{"formula": "scandium replacing nickel at the NiSi0.5Ge0.5(010)-on-Si0.5Ge0.5(001) interface", "case": "1.62×10¹⁴/cm²", "xc": "DFT-r2SCAN", "remark": "another sort of site lies lower; a lone dopant may differ; an idealized interface; this method failed its lab check", "n-type Schottky barrier height [eV]": 0.41, "p-type Schottky barrier height [eV]": 0.19}
{"formula": "Rh2Ge/AlN(000-1) interface", "xc": "r²SCAN with HSE06 band edges", "remark": "this method failed its lab check", "n-type Schottky barrier [eV]": 3.30, "p-type Schottky barrier [eV]": 2.31}
{"formula": "Er on 3C-SiC(110)", "measured": "Er on SiC (6H): Schottky barrier for electrons = 1.2 eV (single crystal, (0001) face, 298 K, n-type, Si-face, XPS)", "xc": "r²SCAN with HSE06 band edges", "remark": "this method failed its lab check; 4f levels left out", "n-type Schottky barrier [eV]": 0.65, "p-type Schottky barrier [eV]": 1.57}
{"formula": "Mo(110) bonded to thortveitite-type Sc2Si2O7(110)", "xc": "r²SCAN+rVV10 with HSE06 band edges", "n-type Schottky barrier [eV]": 1.55}
{"formula": "VSi2/CdTe(001) interface", "xc": "r²SCAN with HSE06 band edges", "remark": "this method failed a lab check: a barrier's change between two contacts on one III–V crystal; this method failed a lab check: a barrier's change between two nitrides or other such compounds on Si or Ge", "n-type Schottky barrier [eV]": 0.51, "p-type Schottky barrier [eV]": 0.73}
{"formula": "VIr/GaN(0001) interface", "xc": "r²SCAN with HSE06 band edges", "remark": "this method failed its lab check", "n-type Schottky barrier [eV]": 1.15, "p-type Schottky barrier [eV]": 2.01}
{"formula": "amorphous Mg0.7Al0.3O1.15/ML MoS2 interface", "xc": "r²SCAN with hybrid band edges", "remark": "a learned potential made the glass; this method failed its lab check", "conduction band step from MoS2 to Mg0.7Al0.3O1.15 [eV]": 3.014, "valence band step from Mg0.7Al0.3O1.15 to MoS2 [eV]": 1.044}
{"formula": "kesterite Cu2ZnGeTe4(001) contacted by hexagonal WC(10-10)", "xc": "r²SCAN+rVV10 with HSE06 band edges", "remark": "this method failed a lab check: a barrier's change between two metals on one substrate", "n-type Schottky barrier [eV]": 0.20, "p-type Schottky barrier [eV]": 0.19}
{"formula": "trigonal Si3N4(10-10) contacted by hexagonal La(0001)", "xc": "r²SCAN+rVV10 with HSE06 band edges", "remark": "this method failed a lab check: a barrier's change between two metals on one substrate", "n-type Schottky barrier [eV]": 3.30, "p-type Schottky barrier [eV]": 2.84}
{"formula": "monolayer SnS2 on Pt(110)", "xc": "r²SCAN+rVV10 with HSE06 band edges", "remark": "the sheet didn't stay whole; this method failed a lab check: a barrier's change between two contacts, against spectra", "n-type Schottky barrier [eV]": 0.293, "p-type Schottky barrier [eV]": 2.17}
{"formula": "half-Heusler ZrCoBi(110) contacted by hexagonal Ti(0001)", "xc": "r²SCAN+rVV10 with HSE06 band edges", "remark": "this method failed a lab check: a barrier's change between two metals on one substrate", "n-type Schottky barrier [eV]": 0.37, "p-type Schottky barrier [eV]": 0.92}
{"formula": "monolayer SnO on PdBi2", "xc": "r²SCAN+rVV10 with HSE06 band edges", "remark": "this method failed a lab check: a barrier's change between two contacts, against spectra", "n-type Schottky barrier [eV]": 1.502, "p-type Schottky barrier [eV]": 2.486}
{"formula": "pyrochlore La2Zr2O7(110) contacted by C15 PrMg2(110)", "xc": "r²SCAN+rVV10 with HSE06 band edges", "remark": "this method failed a lab check: a barrier's change between two metals on one substrate; 4f levels left out", "n-type Schottky barrier [eV]": 1.18, "p-type Schottky barrier [eV]": 4.37}
{"formula": "amorphous Si0.9Al0.1O1.95/InGaAs2 interface", "xc": "r²SCAN with hybrid band edges", "remark": "a learned potential made the glass; this method failed its lab check", "conduction band step from InGaAs2 to Si0.9Al0.1O1.95 [eV]": 4.915, "valence band step from Si0.9Al0.1O1.95 to InGaAs2 [eV]": 3.881}
{"formula": "amorphous Al0.6Hf0.4O1.03N0.44/GaN interface", "xc": "r²SCAN with hybrid band edges", "remark": "a learned potential made the glass; this method failed a lab check: barrier for electrons", "conduction band step from GaN to Al0.6Hf0.4O1.03N0.44 [eV]": 1.719}
{"formula": "cubic LaP(100) contacted by orthorhombic Ag3Sn(001)", "xc": "r²SCAN+rVV10 with HSE06 band edges", "remark": "this method failed a lab check: a barrier's change between two metals on one substrate", "n-type Schottky barrier [eV]": -0.37, "p-type Schottky barrier [eV]": 0.44}
{"formula": "Mo2C/GaN(10-10) interface", "xc": "r²SCAN with HSE06 band edges", "remark": "this method failed its lab check", "n-type Schottky barrier [eV]": 0.75, "p-type Schottky barrier [eV]": 2.40}
{"formula": "amorphous SrO/InAs interface", "xc": "r²SCAN with hybrid band edges", "remark": "a learned potential made the glass; this method failed its lab check", "conduction band step from InAs to SrO [eV]": 2.475, "valence band step from SrO to InAs [eV]": 1.414}
{"formula": "amorphous La0.9B0.1O1.5/4H-SiC interface", "xc": "r²SCAN with hybrid band edges", "remark": "a learned potential made the glass; this method failed a lab check: barrier for electrons", "conduction band step from 4H-SiC to La0.9B0.1O1.5 [eV]": 0.01}
{"formula": "cubic CsAu(110) contacted by orthorhombic TiGe2(001)", "xc": "r²SCAN+rVV10 with HSE06 band edges", "remark": "this method failed a lab check: a barrier's change between two metals on one substrate", "n-type Schottky barrier [eV]": -0.03, "p-type Schottky barrier [eV]": 1.10}
{"formula": "SrSi on Si(111), with segregated Cl", "xc": "r²SCAN with HSE06 band edges", "remark": "this method failed its lab check", "n-type Schottky barrier [eV]": 0.73, "p-type Schottky barrier [eV]": 0.39}
{"formula": "defect chalcopyrite ZnAl2Se4(001) contacted by tetragonal Nb3Si2(100)", "xc": "r²SCAN+rVV10 with HSE06 band edges", "remark": "this method failed a lab check: a barrier's change between two metals on one substrate", "n-type Schottky barrier [eV]": 1.24, "p-type Schottky barrier [eV]": 1.99}
{"formula": "amorphous Ca0.7Ga0.3O0.99N0.11 on Ge", "xc": "r²SCAN with hybrid band edges", "remark": "a learned potential made the glass; this method failed its lab check", "conduction band step from Ge to Ca0.7Ga0.3O0.99N0.11 [eV]": 1.642, "valence band step from Ca0.7Ga0.3O0.99N0.11 to Ge [eV]": 2.074}
{"formula": "ScH2/AlGaSb2(001) interface", "xc": "r²SCAN with HSE06 band edges", "remark": "this method failed its lab check", "n-type Schottky barrier [eV]": 0.31, "p-type Schottky barrier [eV]": 0.54}